Computed values

the sodium manganese indium telluride NaMn₂InTe₄ (I4̄2m) was studied in MACE-MPA-0 (machine-learned potential), where its volume equals 35.7 Å³ per atom.

Within PET-OMat-S (machine-learned potential), the molybdenum cobalt nickel silicide Mo₂CoNiSi₂ (R3̄m) (-1.5% uniaxial deformation along [112̄0]) is found to have a volume of 14.6 Å³ per atom.

Within GW (G₀W₀@PBE), CuPt-type In₀.₅Ga₀.₅P (-3.6% (101̄0) biaxial strain) is found to have a computed band gap of 1.17 eV. In the lab, unstrained In0.5Ga0.5P (CuPt-ordered, R3m) shows a band gap of 1.8 eV (298 K, approximate, spontaneously ordered sample).

the indium gallium aluminum nitride In₄GaAlN₆ (P3m1) was studied in PET-MAD-S 1.6 (machine-learned potential), where its elastic constant C44 equals 57.23 GPa.